Calculated properties

According to SOGGA, rhombohedral MgGe₃S₂Se₂ (R3̄m, #166) has a formation energy of -0.51 eV per atom.
At the r2SCAN+D3(BJ) level, rhombohedral CsRbSrS₂O₈ (R3m, #160) shows a formation energy of -2.27 eV per atom.
At the DFT (r2SCAN) level, tetragonal V₄PdSi₅ (P4/mmm, #123) shows a formation energy of -0.19 eV per atom.
At the DFT (r2SCAN) level, cubic Y₂AlAg (Fm3̄m, #225) shows a formation energy of -0.41 eV per atom.
At the AM05 level, orthorhombic ordered Hg₀.₆Zn₀.₄S (Imm2, #44) (remark: doubtful: it includes the strain energy of another functional's geometry) shows a formation energy of -0.37 eV per atom.
At the r2SCAN+D3(BJ)-ATM level, trigonal NaAgLiRhH₆ (P3m1, #156) shows a formation energy of -0.25 eV per atom.
At the TM level, rhombohedral Sc₃InO₆ (R3̄, #148) shows a formation energy of -3.11 eV per atom.
According to RPA@r2SCAN, trigonal In₄P₂BiSb (P3m1, #156) has a formation energy of -0.11 eV per atom.
According to DFT (r2SCAN), SiSnO4 (Cmmm) has a formation energy of -2.23 eV per atom.
According to DFT-LDA, tetragonal Ca₂PtN₂ (I4/mmm, #139) has a formation energy of -0.94 eV per atom.
When HfSi (Pnma) is measured, the formation enthalpy is -34 kcal/mol (298 K, listed as formation energy). At the PET-OMAD-S (machine-learned potential) level, FeB-type hafnium monosilicide shows a formation energy of -0.90 eV per atom.
At the SevenNet-0 (machine-learned potential) level, K2AlInO4 (P2/m) shows a formation energy of -1.94 eV per atom.
At the DFT (r2SCAN) level, monoclinic Sc₄BiTe₄ (C2/m, #12) shows a formation energy of -1.32 eV per atom.
At the hybrid DFT (HSE06) level, rhombohedral CsBiS₂ (R3̄m, #166) shows a formation energy of -0.78 eV per atom.
At the MACE-MPA-0 (machine-learned potential) level, Ni2Ru3 (R-3m) shows a formation energy of 0.16 eV per atom.
According to AM05, hexagonal Mo₂Co₃Ni (P6̄m2, #187) (remark: doubtful: it includes the strain energy of another functional's geometry) has a formation energy of 0.21 eV per atom.
At the SevenNet-l3i5 (machine-learned potential) level, trigonal Co₂SiGe₂ (P3̄m1, #164) shows a formation energy of -0.26 eV per atom.
According to DFT-LDA, Al5P2AsSb2 (I-4m2) has a formation energy of -0.34 eV per atom.
According to r2SCAN+rVV10, orthorhombic Zn₂InNO₂ (Cmc2₁, #36) has a formation energy of -1.13 eV per atom.
At the r2SCAN+rVV10 level, orthorhombic HfTi₂GeO₈ (Cmmm, #65) shows a formation energy of -3.07 eV per atom.
According to DFT (PBEsol), tetragonal Ag₂ScSn (P4/mmm, #123) has a formation energy of -0.34 eV per atom.
According to BEEF-vdW, monoclinic ordered Sb₂S₀.₅Se₀.₅Te₂ (Pm, #6) has a formation energy of -0.15 eV per atom.
At the DFT (r2SCAN) level, orthorhombic ordered Sr₀.₅Ca₀.₅TiO₃ (Pmc2₁, #26) shows a formation energy of -3.44 eV per atom.
According to hybrid DFT (HSE06), eta-Hf₃N₂ (R3̄m, #166) has a formation energy of -1.52 eV per atom.
According to DFT (PBEsol), orthorhombic ordered In₀.₂Ga₀.₄Al₀.₄P (Imm2, #44) has a formation energy of -0.42 eV per atom.
According to hybrid DFT (HSE06), Zn2SnGeP4 (I-4) (remark: doubtful: it includes the strain energy of another functional's geometry) has a formation energy of -0.26 eV per atom.
According to DFT (r2SCAN), orthorhombic SrMgPdSnGe (C222₁, #20) has a formation energy of -0.62 eV per atom.
According to hybrid DFT (HSE06), GaTaO4 (F-43m) (remark: doubtful: it includes the strain energy of another functional's geometry) has a formation energy of -2.47 eV per atom.
At the optB86b-vdW level, Ga5N2As2Sb (R3m) (remark: doubtful: it includes the strain energy of another functional's geometry) shows a formation energy of -0.02 eV per atom.
At the optPBE-vdW level, tetragonal MnFe₂Rh (I4/mmm, #139) (remark: doubtful) shows a formation energy of 0.09 eV per atom.
According to RPA@r2SCAN, tetragonal TaRh₂Al (P4/mmm, #123) has a formation energy of -0.81 eV per atom.
At the MS2 level, hexagonal La₂AuZnSi₂ (P6̄m2, #187) (remark: doubtful: it includes the strain energy of another functional's geometry) shows a formation energy of -0.68 eV per atom.